Computed values

1. MgIn$_2$SnO$_6$ [R3], Va$_\text{Sn}^{0}$, 40-atom cell: r2SCAN meta-GGA calculated largest spacing between adjacent energy levels near the Fermi level 1.552 eV, calculated gap between the highest occupied and lowest unoccupied levels 0.000 eV
2. InAl$_4$As$_2$Sb$_3$ [R3m]: HSE06 hybrid DFT calculated largest spacing between adjacent energy levels near the Fermi level 0.435 eV, calculated gap between the highest occupied and lowest unoccupied levels 0.435 eV
3. Be$_4$CdZn$_3$Te$_8$ [P3m1], Va$_\text{Te}^{0}$ (site 6 of 8), 48-atom cell: PBEsol+D3(BJ) calculated largest spacing between adjacent energy levels near the Fermi level 1.224 eV, calculated gap between the highest occupied and lowest unoccupied levels 1.224 eV
4. KCdCl$_3$ [Imma]: HSEsol calculated largest spacing between adjacent energy levels near the Fermi level 3.538 eV, calculated gap between the highest occupied and lowest unoccupied levels 3.538 eV